First-principles data

## otherwise H-passivated Si(001)-2×1 surface, reaction NH3(g) → NH2* + H* (dissociative adsorption) at neighbouring atoms of two dimers in one row (bare Si and bare Si), periodic surface cell, 2.36 nm²
RPBE//r2SCAN+rVV10 results
remark: r2SCAN+rVV10 missed its lab check on barriers
activation barrier relative to the adsorbed state: 0.42 eV
ΔE‡ measured from the infinitely separated reactants: -0.59 eV
energy barrier of the reverse step: 1.49 eV

## amorphous form of InGaZnO$_4$, In atom (bonded to 5 O; to 6 O without the defect; 2.54 Å from the defect) at an O vacancy holding one H (charge +1; as H on metal; the missing O was bonded to 3 In and 1 Zn; nearest metals Zn at 1.8 Å, In at 2.2 Å, In at 2.3 Å, In at 2.5 Å and Zn at 3.0 Å)
DFT (r2SCAN) results
remark: such values missed their lab check, which had only other elements; a learned potential made the glass
¹¹⁵In C_Q: 191 MHz
asymmetry η$_Q$ of the quadrupole coupling tensor: 0.29

## bare C54-TiSi2(001), reaction HfCl4 → HfCl4* (between the inhibitors) at a full inhibitor layer of (dimethylamino)trimethylsilane (bound by SiMe3(NMe2) → SiC3H9* + C2H6N*; 1.3 per nm²), 1.57 nm² cell, gas at 10 Pa
transition-state theory on rev-vdW-DF2//r2SCAN+rVV10 results
remark: not checked against measurements; from a constrained structure, not a true saddle; the inhibitors move aside, over an unknown barrier; the slab has a lower form; the top may be a constrained point on the way into the layer; with estimated vibrations
lg(r$_{net}$ / s⁻¹) per site, competing pathways excluded, T = 150 °C: 4.1
lg(r$_{net}$ / s⁻¹) per site, competing pathways excluded, T = 250 °C: 3.6
lg(r$_{net}$ / s⁻¹) per site, competing pathways excluded, T = 350 °C: 2.1

## wurtzite GaN with Sc on 33.3% of the cation sites, (0001) film at +3% biaxial strain, one quasi-random Ga32Sc16N48 cell, single domain
DFT (r2SCAN) results
remark: not checked against measurements
elastic constant C$_{11}$: 257 GPa
elastic constant C$_{12}$: 115 GPa
elastic constant C$_{13}$: 110 GPa
elastic constant C$_{33}$: 175 GPa
elastic constant C$_{44}$: 92 GPa

## aqueous conversion of [As(C2H4NO2)(OH)2] (seesaw, singlet, ligand bound by 1 amine N and 1 carboxyl O) to [AsO(C2H4NO2)] (trigonal pyramidal, singlet, ligand bound by 1 amine N and 1 carboxyl O), balanced by liquid water; ligand, in any protonation state: glycinate
ωB97M-V/SMD//B3LYP-D4 with no outer waters results
remark: not checked against measurements
standard Gibbs energy change (ΔG°, 25 °C): 9.7 kJ/mol

## monoclinic hafnium oxide, Cr on the Hf site (CrHf), charge +2, spin 1, about C1 symmetry, nucleus: Cr with 6 O at 1.65 to 2.18 Å, part of the defect and with the most spin
r2SCAN on HSE06 geometries results
remark: not checked against measurements; a lower, rearranged state exists; the sign means little, as η is near 1
nuclear quadrupole coupling e²qQ/h of ⁵³Cr: 11.9 MHz

## bare TiN(100), Si atom (bonded to 4 F, and to N of the surface) of intact adsorbed SiF4, coverage 0.86 per nm²
r2SCAN ΔSCF on r2SCAN+rVV10 geometries results
remark: not checked against measurements
Si 2p3/2 BE shift from Si with 4 bonded F neighbors in SiF$_4$ vapor (WF of the adsorbate-free surface added): -4.98 eV
initial-state contribution to ΔCEBE(Si 2p3/2) w.r.t. Si bonded to 4 F in an isolated SiF$_4$ molecule, with the work function φ of the adsorbate-free slab added: -1.30 eV
core-hole relaxation component of the silicon 2p3/2 binding energy shift relative to Si bonded to 4 F in an isolated SiF$_4$ molecule, vacuum-aligned by adding the work function of the adsorbate-free slab: -3.68 eV

## MoI$_3$(ads) → MoI$_2$(ads) + I(ads) on tetragonal MoSi$_2$(110) (Mo/Si termination)
rev-vdW-DF2 results
remark: the saddle has no imaginary mode on a rigid slab
molybdenum-iodine distance in the activated complex (bond being broken): 5.69 Å
net adsorbate charge at the transition state from Bader analysis: -0.87 e
zero-point vibrational energy correction to the forward reaction barrier: -0.01 eV

## amorphous In-Ga oxide (In:Ga = 2:1), O atom (bonded to 1 In and 3 Ga; 3.79 Å from the defect) at an O vacancy (charge +2; the missing O was bonded to 3 In and 1 Ga; nearest metals Ga at 2.1 Å, In at 2.4 Å, In at 2.6 Å, Ga at 3.2 Å and In at 3.3 Å)
LAK on r2SCAN geometries results
remark: such values missed their lab check; a learned potential made the glass
oxygen-17 quadrupolar coupling C_Q: -2.30 MHz

## amorphous Al2O3 with 7.2 OH per nm², reaction TiCl4 → TiCl3* + Cl*, 1.11 nm² cell
rev-vdW-DF2//r2SCAN+rVV10 results
remark: r2SCAN+rVV10 missed its lab check on barriers; an unconfirmed saddle; one patch of a glass that a learned potential made; other bonds change too; the saddle may be that of another motion; the slab has a lower form
activation energy from the adsorbed state: 0.36 eV
transition-state level, with the zero of energy at the separated reactants: -0.91 eV

## clean Cu(111) surface, reaction Ru(EtCp)2 → Ru(EtCp)* + EtCp* (Ru(EtCp)2 = bis(ethylcyclopentadienyl)ruthenium) at a full inhibitor layer of butylphosphonic acid (bound by BuPO3H2 → PC4H10O3* + ½ H2; 5.4 per nm²), A = 1.48 nm², P = 10 Pa
transition-state theory on r2SCAN+rVV10 results
remark: not checked against measurements; a surface atom is drawn up, over an unknown barrier; from a constrained structure, not a true saddle; with estimated vibrations
lg(A/s⁻¹) for the forward reaction of the adsorbed reactant, T = 250 °C: 13.9
log10 of the rate constant from the adsorbed state in s⁻¹ at 250 °C: -31.8

## neutral Pd atom interacting with a neutral La atom in vacuum, lowest state found, impact parameter b = 0, vs. E$_{cm}$
scalar-relativistic ωB97M-V results
remark: not checked against measurements
distance of closest approach at 1 eV: 1.855 Å
distance of closest approach at 3 eV: 1.780 Å
distance of closest approach at 10 eV: 1.633 Å
distance of closest approach at 30 eV: 1.440 Å
distance of closest approach at 100 eV: 1.197 Å
distance of closest approach at 300 eV: 0.973 Å